[DFT-PBEsol] LiGeP2 in I-42d, no. 122: density of states within about 0.2 eV of the Fermi energy = 0.705 states/eV per atom
[EAM (force field)] Ti2NiAl8 in P4/mmm, no. 123: lowest ω_opt(Γ) (< 0 if imaginary) = 65.24 1/cm
[optPBE-vdW] Rb2Mg2AsSb in P4mm, no. 99 (remark: without LO-TO splitting): highest-frequency Γ mode without LO–TO splitting = 267 1/cm
[DFT-HSE06] Ti4Pt4Pb3Si in Amm2, no. 38: calculated lowest direct band-gap energy E_dir = 0.986 eV
[MACE-MPA-0 (machine-learned potential)] CaCu2Sn2 in C2/m, no. 12, -1.5% [001] uniaxial strain (remark: without LO-TO splitting): highest-frequency Γ mode without LO–TO splitting = 200 1/cm
[DFT-PBEsol] LaHfIr2 in P4/mmm, no. 123: ρ(300 K) = 46 μΩ cm
[HISS] ScZrIn in Cmcm (remark: doubtful: a missing or small moment may come from starting with too little spin, or none): V/N = 23 Å^3/atom
[DFT-HSE06] MgGe4Se5 in C2/m: density = 5.344 g cm⁻³, mean distance to the closest neighbouring atom = 2.732 Å, unit cell dimension a = 13.15 Å, unit-cell parameter b = 3.968 Å, c-axis length = 9.708 Å, interaxial angle β in the conventional cell = 119.4 deg
[DFT-PBEsol] Ba2ZnAl in R3m: ρ(300 K) = 134 μΩ cm
[r²SCAN+D3(BJ)] HfTiTe4 in P2/m, no. 10, under 6 GPa pressure (remark: without LO-TO splitting): highest-frequency Γ mode without LO–TO splitting = 279 1/cm
[SOGGA] CoNi2IrAl4 in Pmmm, no. 47: density of states within about 0.2 eV of the Fermi energy = 0.451 states/eV per atom
[DFT (LDA)] Ti6GaO in R-3, no. 148 (remark: doubtful: it includes the strain energy of another functional's geometry): heat of formation = -0.9 eV atom⁻¹